BEEF-vdW gives Sc2GaAlN4 in P4/mmm a formation energy from the elements of -1.10 eV atom⁻¹.
rVV10 predicts that N4I3BrCl4 in P-1 has a formation energy from the elements of -0.31 eV atom⁻¹.
DFT (r2SCAN) gives V2W3CN4 in P3m1 a formation energy from the elements of -0.70 eV atom⁻¹.
MACE-MPA-0 (machine-learned potential) predicts that Sr2IrSnN2 in Pmmm has a formation energy from the elements of -0.38 eV atom⁻¹.
DFT-PBEsol gives Ca2Ga3Si in Cm a formation energy from the elements of -0.49 eV atom⁻¹.
hybrid DFT (HSE06) predicts that KAuC2 in P4/mmm has a formation energy from the elements of 0.15 eV atom⁻¹.
DFT (LDA) predicts that CaScPt2Zn in I-4m2 (remark: doubtful: it includes the strain energy of another functional's geometry) has a formation energy from the elements of -0.86 eV atom⁻¹.
mBEEF predicts that Mo6AlGe in Pm-3 has a formation energy from the elements of -0.23 eV atom⁻¹.
MACE-MPA-0 (machine-learned potential) gives ordered RbKSe0.5S0.5 in Pmn21 a formation energy from the elements of -1.05 eV atom⁻¹.
hybrid DFT (HSE06) predicts that Ti5V3 in P4/mmm (remark: doubtful: it includes the strain energy of another functional's geometry) has a formation energy from the elements of 0.18 eV atom⁻¹.
r2SCAN+SOC gives ordered Hf0.5Ti0.5N in Pmmn (remark: doubtful: it includes the strain energy of another functional's geometry) a formation energy from the elements of -1.90 eV atom⁻¹.
SevenNet-0 (machine-learned potential) gives Ga2BiAsO8 in Cmmm a formation energy from the elements of -1.31 eV atom⁻¹.
SevenNet-l3i5 (machine-learned potential) gives CaAu2AgZn2 in P-3m1 a formation energy from the elements of -0.41 eV atom⁻¹.
DFT (r2SCAN) predicts that TlCuHfSe3 in Cmcm has a formation energy from the elements of -1.01 eV atom⁻¹.
DFT-PBEsol predicts that Y2HfC3 in I4/mmm has a formation energy from the elements of -0.29 eV atom⁻¹.
PET-MAD-S 1.6 (machine-learned potential) predicts that Zr2AgAl in Pmm2 (remark: doubtful: it relaxed to a cell whose proportions differ from the given one's by over 8%) has a formation energy from the elements of -0.23 eV atom⁻¹.
PET-MAD-S 1.6 (machine-learned potential) predicts that Cd3Sn3Se5Te in P3m1 has a formation energy from the elements of -0.43 eV atom⁻¹.
PET-OMat-S (machine-learned potential) predicts that TaAl2 in P4/mmm has a formation energy from the elements of 0.05 eV atom⁻¹.
N12 predicts that Si6CSn5 in C2 (remark: doubtful: it includes the strain energy of another functional's geometry) has a formation energy from the elements of 0.30 eV atom⁻¹.
PET-OMat-S+D3(BJ) (machine-learned potential) gives ZrSn2S4Se2 in Cm a formation energy from the elements of -0.81 eV atom⁻¹.
DFT (r2SCAN) gives Sc5AgSe8 in F-43m a formation energy from the elements of -1.74 eV atom⁻¹.
DFT (r2SCAN) predicts that Sr3MoO6 in C2/m has a formation energy from the elements of -2.88 eV atom⁻¹.
DFT (LDA) gives K2PdO2 in Cmc21 (remark: doubtful: it includes the strain energy of another functional's geometry) a formation energy from the elements of -1.32 eV atom⁻¹.
DFT (r2SCAN) predicts that As2Te2Se in Immm has a formation energy from the elements of 0.06 eV atom⁻¹.